DFT results

1. 4H-SiC, Ti interstitial (Ti_i), 4H polytype, charge +4: r2SCAN meta-GGA (remark: such values missed their lab check; the frozen core may make Si's shifts 10 to 20% too large) Si 2p ΔBE (initial state, defective minus perfect crystal, 3-atom average at 2.3 Å from the defect center) 2.40 eV, Si 2p ΔBE (initial state, defective minus perfect crystal, 3-atom average at 2.5 Å from the defect center) 2.15 eV
2. bilayer model 2 of a-SiO2 on top of a-InGaZnO4, O atom (bonded to 2 Si at 1.60 to 1.64 Å with an angle of 123°; 3.5 Å from the defect's centre; 5.9 Å into the amorphous SiO2 from the other interface) at an O vacancy (charge 0; 5.7 Å into the amorphous SiO2 from the interface) in a stack: PBEsol ΔSCF on HSE06 geometries (remark: atoms' shifts narrowly missed their lab check; one small model of the interface; includes this model's interface dipole) EB − ⟨EB⟩ for O 1s (average taken inside the amorphous InGaZnO4 without the defect) 1.28 eV, O 1s core-level shift in the initial-state approximation, relative to the average for atoms inside the amorphous InGaZnO4 in the absence of the defect -0.54 eV, screening contribution to the O 1s binding-energy shift with respect to the average inside the a-InGaZnO4 without the defect 1.82 eV
3. amorphous In-Ga mixed oxide with a molar In-to-Ga ratio of 1:1, In atom (bonded to 5 O and 1 H; to 5 O without the defect; 2.23 Å from the defect) at interstitial H (charge -1; as H on metal; nearest metals In at 1.8 Å, In at 2.2 Å, In at 2.5 Å, Ga at 3.0 Å and Ga at 3.2 Å): HSE06 on r²SCAN geometries (remark: such values missed their lab check, which had only other elements; a learned potential made the glass; usually not the lowest form at this charge) quadrupole coupling constant C_Q of ¹¹⁵In 283 MHz
4. isolated AlN(10-10) slab of 6 cation planes built from the P6_3mc wurtzite phase, 3×2 cell, bare, doped with 1 Y for Al per 92 Å² cell, dopants in the outermost cation layer: one-shot HSE06 on r²SCAN+rVV10 orbitals and geometries (remark: the same calculation in r2SCAN+rVV10 missed its lab check) segregation energy relative to the middle of the film (negative = favorable) -2.271 eV per Y
5. amorphous In-Ga oxide (In:Ga = 1:5), Ga atom (bonded to 4 O; 3.73 Å from the defect) at an O vacancy (charge +2; the missing O was bonded to 3 Ga; nearest metals Ga at 2.2 Å, Ga at 2.6 Å, Ga at 2.9 Å, Ga at 3.1 Å and Ga at 3.1 Å): LAK on r²SCAN geometries (remark: such values missed their lab check; a learned potential made the glass) C_Q(⁷¹Ga) -21.0 MHz
6. 2H-WS2, S-site C (C_S), 2H polytype, at the measured lattice, charge -2, C3v symmetry, local vibrational mode: the highest of 3, 2-fold degenerate: HSE06 hybrid DFT mode frequency (harmonic) 650 cm⁻¹
7. amorphous Ga-Zn oxide (Ga:Zn = 1:2), Ga atom (bonded to 4 O; 2.71 Å from the defect) at interstitial H (charge -1; as a hydroxyl; nearest metals Zn at 2.5 Å, Ga at 2.5 Å, Zn at 2.6 Å, Ga at 2.7 Å and Zn at 2.8 Å): HSE06 on r²SCAN geometries (remark: such values missed their lab check; a learned potential made the glass; it may ionize in a larger cell; metals trap two of the electrons, and in HSE06 such forms are almost never as stable as charge +1) C_Q(⁷¹Ga) 9.8 MHz
8. reaction Co(tmeda)Cl2* → Co(CH3N(CH3)CH2CHN(CH3)CH3)Cl2* + H* on Co/Si-terminated CoSi2(110), tmeda: tetramethylethylenediamine: RPBE//rev-vdW-DF2 (remark: a much lower path may exist; further bonds break past the saddle) activation energy (Ea) relative to the adsorbed reactant state 0.77 eV, ETS relative to the gas-phase reactant 0.71 eV
9. β-Si3N4(0001) covered with NH2 (6.0 nm⁻²) and NH (6.0 nm⁻²), band of the rock of NH2 bonded to Si (5 modes per cell) at the reacting site before the step Ru(dmbd)(CO)3 → Ru(dmbd)(CO)2* + CO (dmbd = 2,3-dimethylbutadiene), 1.5 nm² cell: DFT (PBEsol) (remark: such values missed their lab check in r2SCAN+rVV10) harmonic freq. (intensity-weighted avg.) 874 cm⁻¹
10. amorphous In-Ga-Zn oxide (In:Ga:Zn = 1:3:6), Zn atom (bonded to 4 O; 3.49 Å from the defect) at an O vacancy holding one H (charge +1; as H on metal; the missing O was bonded to 1 Ga and 2 Zn; nearest metals Zn at 1.8 Å, Ga at 1.8 Å, Ga at 2.8 Å, Zn at 2.9 Å and Zn at 3.4 Å): r2SCAN meta-GGA (remark: not checked against measurements; a learned potential made the glass; without the cell's charged background, about 0.2 eV higher per unit of positive charge; with the core hole its sign may differ) Zn 1s BE shift (initial state only) vs. mean Zn BE of the defect-free film 0.39 eV, ΔEB(Zn 1s, initial state) with respect to the same site in the defect-free cell 0.10 eV
11. reaction TiCpCl3* → Ti(cyclo[CCHCHCHCH])Cl3* + H* on Al-terminated γ-TiAl(110) precovered with 17.5 Al per nm², 1.37 nm² cell: optB88-vdW//rev-vdW-DF2 (remark: the same calculation in rev-vdW-DF2 missed its lab check on clean surfaces' barriers; the barrier may be too low, as DFT didn't follow the whole path; the saddle is mainly another motion than the bond's breaking) ETS relative to the gas-phase reactant -0.14 eV
12. alpha-quartz GeO2 in P3121, complex formed by Ge-site Hf and O-site F (Hf_Ge–F_O), charge 0, spin 1/2, about C1 symmetry, nucleus: Ge with 3 O at 1.75 to 1.77 Å, with the most spin: PBEsol on HSE06 geometries (remark: this charge is never the stable one; the isotropic part lacks core polarization) ⁷³Ge Fermi contact hyperfine interaction -499 MHz, ⁷³Ge axial hyperfine parameter b (defined by A∥ = a + 2b) -15.4 MHz
13. cubic NiAl in Pm-3m, Sb in solid solution, rich limits set by the pure elements or spontaneous vacancies, ignoring other compounds: PBEsol on r²SCAN geometries (remark: the same calculation in r2SCAN missed its lab check; may not be converged with the cell's size; this route is in doubt) equilibrium activation energy for diffusion by the Ni vacancy mechanism, relative to its most stable site (Ni-rich limit) 6.36 eV, equilibrium activation energy for diffusion by the Ni vacancy mechanism, relative to its most stable site (Al-rich limit) 3.00 eV
14. hexagonal Ti5Si3 in P63/mcm, Cl bound to the Ti vacancy, the lowest of the inequivalent Ti sites, Cl next to 5 Ti, including the vacancy's formation, Cl taken from HCl with release of H2, removed Ti referred to the pure element: r2SCAN meta-GGA (remark: not checked against measurements; a site further from the vacancy may bind it more) E_sol (no ZPE) 2.08 eV, zero-point-corrected energy of solution ΔE_sol 2.08 eV
15. pristine Rh(111), ordered monolayer of the amine C8H19N (R-NH2 → RNH2*, R = octyl), 5.36 molecules per nm², 1 per cell: r²SCAN+rVV10 on rev-vdW-DF2 geometries (remark: this kind of calculation missed its lab check; such changes were mostly too negative) change in work function after coating (Δφ) -3.41 eV
16. gas-phase dissociative electron attachment e⁻ + Mg(NHMe)(NEtMe) → Mg(NHMe)⁻ + NEtMe: B2GP-PLYP-D3(BJ)//ωB97X-D3(BJ) (remark: not checked against measurements) thermodynamic energy threshold E_thr at 0 K 1.95 eV
17. Ni(111) with its terrace covered by 1.2 I per nm², etch step *Ni + *I → NiI(g) (the Ni is an adatom, and takes I from the terrace), 0.83 nm² cell: rev-vdW-DF2//r²SCAN+rVV10 (remark: not checked against measurements; its electronic state is in doubt; the open-shell product is less sure) reaction energy to the separated products 3.65 eV, energy to desorb the gaseous product 3.65 eV, ΔE_des of the volatile product from its most stable adsorbed configuration located 3.76 eV
18. α-cristobalite SiO2(101) with 4.9 F per nm², one impact of a neutral 50 eV Ar atom, incident along the normal, on a line that passes 0.67 Å from F 0.9 Å above the top and 1.21 Å from Si 0.6 Å below the top, slab at 0 K: r²SCAN molecular dynamics (remark: one trajectory, not a mean) final Ek(remaining atoms) at t = 340 fs 11.85 eV, increase in potential energy at the end of the 340 fs run 17.19 eV, energy dissipated by the damping representing the surrounding solid by the end of the 340 fs run 19.07 eV
19. interstitial hydrogen close to the interface of m-ZrO2(001) with amorphous SiO2, 0.1 Å into the amorphous SiO2 from interface 1, bonded to 1 O at charge +1, bonded to 1 Si + 1 Zr at charge -1: TASK (remark: one site in one model; a metastable level in HSE06; the H stays a proton, with its electrons on the stack's own atoms; a charge may be bound only by the small cell; the same calculation in HSE06 missed its lab check) (+1/0) charge transition level above the VBM of monoclinic ZrO2 4.88 eV, (0/-1) charge transition level above the VBM of monoclinic ZrO2 3.00 eV
20. one Sr atom on a free-standing octahedral (1T) PtSe2 monolayer missing one Se atom from its upper face: r²SCAN+rVV10 (remark: this method missed its lab check) −ΔE_ads at the most stable site, relative to the free atom 4.56 eV, saddle-point energy for passing through, measured from the free-atom limit -1.82 eV, most favorable site energy measured from bulk strontium -2.58 eV, formation energy of the pass-through transition state, referenced to bulk Sr 0.16 eV, energy at the most stable site relative to an adatom on the pristine sheet -1.78 eV, energy change from an adatom on the pristine sheet to the transition state for crossing the sheet 0.96 eV
21. monoclinic Ga2O3, complex formed by Ga-site Li and O-site C (Li_Ga–C_O), charge +2, at a 6-fold site of Ga, 3-fold site of O and a 4-fold site of O, C1 symmetry, local vibrational mode: the highest of 3, mainly a stretch of O-C: r2SCAN meta-GGA (remark: the structure may be metastable in r2SCAN) mode kinetic energy fraction on the defect C 0.66, mode kinetic energy fraction on O at 1.28 Å from the defect's C 0.29, mode kinetic energy fraction on O at 1.30 Å from the defect's C 0.04
22. N_i point defect near the SiO2-on-Si3N4 interface, 1.1 Å into the amorphous SiO2 from interface 2, bonded to 1 N + 1 Si at charge +1, bonded to 3 Si at charge -3, Fermi level at the VBM of amorphous Si3N4, against N2 molecules: HISS (remark: one site in one model; includes a wider rearrangement of the stack; the defect moves or rebonds away from this site; not converged with the cell's size; not checked against measurements) formation energy, charge state -2 8.52 eV
23. HfO2 in Pca21, F on O's site next to Y on Hf's site, charge +1, spin 1/2, on the O site with 3 Hf at a mean 2.10 Å, about C1 symmetry, nucleus: F with 2 Hf at 2.18 to 2.23 Å, 1 Y at 2.20 Å and 1 O at 2.40 Å, part of the defect, 3.16 Å from the atom with the most spin: r²SCAN on HSE06 geometries (remark: the electron may be partly the host's own) Voronoi spin population of the atom -0.001 electrons
24. hydroxylated bixbyite Y2O3(111), with 3.1 bridging OH per nm², after adsorbing 0.5 HCl per nm², 1.94 nm² cell: r²SCAN+rVV10 Ev of the slab's upper half relative to E_vac -5.44 eV, lowest unoccupied eigenvalue of the upper half of the slab, aligned to the vacuum level -1.18 eV
25. Tl-substituted Si3Ge (P-4m2, 1.04% of Si atoms replaced, dopant density 3.8×10²⁰ cm⁻³), ordered alloy, periodic array of neutral dopants, site beside 2 Si and 2 Ge, at the undoped r2SCAN lattice, site symmetry mm2, no spin-orbit coupling: r2SCAN meta-GGA (remark: the same calculation in HSE06 missed its lab check; another form is close in energy, and other methods may prefer it) rigid-band optical effective mass of the undoped host along the c axis at the same hole density 0.322 m_0, hole optical effective mass perpendicular to c from the rigid bands of the pristine host at equal carrier density 0.325 m_0
26. amorphous In-Zn mixed oxide with a molar In-to-Zn ratio of 1:5, interstitial H (charge 0; as H on metal; nearest metals Zn at 1.6 Å, Zn at 1.8 Å, In at 2.7 Å, Zn at 2.9 Å and Zn at 2.9 Å): HSE06 hybrid DFT (remark: not checked against measurements; a learned potential made the glass; the structure isn't a minimum in HSE06) energy gained per defect on disproportionation into the two neighbouring charge states, positive if this form is never stable, hydride only at -1 2.27 eV
27. reaction NiCp(NO)* → Ni(Cp)* + NO* on Ni/Si-terminated NiSi(111) precovered with 2.6 N(CH3)2 per nm², 1.16 nm² cell: optB88-vdW//rev-vdW-DF2 (remark: the same calculation in rev-vdW-DF2 missed its lab check on clean surfaces' barriers; the layer rearranges into a higher form than its reference, and a lower one may exist; an adsorbed state may be short-lived) activation energy (Ea) relative to the adsorbed reactant state 0.73 eV
28. MoBr4* → MoBr3* + Br* on Mo(110) precovered with 10.7 O/nm², 1.12 nm² cell: harmonic transition-state theory on RPBE//rev-vdW-DF2 (remark: the layer has a lower arrangement that the search missed; the layer rearranges into a higher form than its reference, and a lower one may exist; may be too fast, as any rise to the separated fragments isn't counted) log10 of the reactive sticking probability at 300 °C, assuming no blocking by the layer -3.8
29. cluster of 4 Co atoms on the bare (010) surface of α-MoO3, lowest form found, unreacted with the surface: rev-vdW-DF2 (remark: the same calculation in r2SCAN+rVV10 missed its lab check; an atom lies within the surface; may include a change of the surface itself; includes the cost of raising sunken adatoms to the surface; the flat form isn't level) energy per atom to break the cluster up completely into isolated adatoms on the surface -0.48 eV, reaction energy for cluster(N) → cluster(N−1) + isolated adatom, all adsorbed -0.47 eV
30. amorphous Al2O3 film on amorphous InGaZnO4, added O atom (bonded to 1 O at 1.30 Å and 1 Ga at 1.96 Å with an angle of 104°; 5.5 Å into the amorphous InGaZnO4 from the interface) at interstitial O (charge +1; spin moment 1 μB; 5.5 Å into the amorphous InGaZnO4 from the interface) in a stack: HSE06 hybrid DFT (remark: one small model of the interface; includes a wider rearrangement of the stack) O IAO charge (ground state) -0.20 e
31. adsorbate-free TiC(100), ordered monolayer of the carboxylic acid C13H26O2 (R-COOH → RCOO* + ½ H2, R = dodecyl), 4.29 molecules per nm², 2 per cell: rev-vdW-DF2 gauche defect count of the molecular tails 0 per cell, average number of bonds to the surface 2 per molecule, average O–Ti bond length (molecule–surface) 2.06 Å
32. amorphous In-Ga-Zn oxide (In:Ga:Zn = 1:2:1), Ga atom (bonded to 4 O; 2.46 Å from the defect) at interstitial H (charge +1; as a hydroxyl; nearest metals Ga at 2.5 Å, Zn at 2.5 Å, Zn at 2.6 Å, In at 2.8 Å and Ga at 3.0 Å): r2SCAN meta-GGA (remark: such values missed their lab check; a learned potential made the glass) C_Q(⁷¹Ga) 17.5 MHz, η (EFG) 0.51